Calculated properties

| Compound | Space group | Case | Method | Y solution energy E_sol [eV] | Solution energy of Y at the solubility limit [eV] | Y impurity relaxation volume Ω_rel [Å3] |
|---|---|---|---|---|---|---|
| molybdenum triboride | No. 166 | dilute limit of Y doping | r2SCAN meta-GGA | 0.79 | 4.23 | 10.5 |